Computed values

HgMg7S6Se2 [P3m1] | SOGGA11-X | calculated E_g (direct) 4.282 eV | median photon energy of the optical transitions 9.811 eV
Mo₂WS₂Se₄ [Cm] | MS-B86bl | calculated E_g (direct) 1.432 eV
SnGaF5 [C2/c] | HSE06 | calculated E_g (direct) 4.992 eV | median photon energy of the optical transitions 9.220 eV
Zn2Cd3S3Se2 [Imm2] | TM | calculated E_g (direct) 1.086 eV
Cu₇InO₄ [C2/m] | vdW-DF-cx | calculated E_g (direct) 0.627 eV
ordered MoS₁.₅Te₀.₅, atomically thin sheet | WC | calculated E_g (direct) 1.503 eV
AlBiF₆ [R3̄] | HSE06 | calculated E_g (direct) 7.090 eV | median photon energy of the optical transitions 11.10 eV
TiCaAs₂O₈ [C2/m] | sX-LDA | calculated E_g (direct) 3.889 eV